Task: estimate the r2SCAN result for gadolinium nickel boride (GdNi2B2) in No. 139.
Answer: E_form -0.44 eV atom⁻¹

Q: What does r2SCAN give for scandium oxide (Sc6O5) in No. 12?
A: The average volume per atom is 12.1 Å³/atom.